DFT results

In₈As₇P in F4̄3m
functional: r2SCAN+rVV10
formation energy from the elements: -0.4 eV per atom

Au₂RuO₃ in Pm
functional: DFT (r2SCAN)
formation energy from the elements: -0.6 eV per atom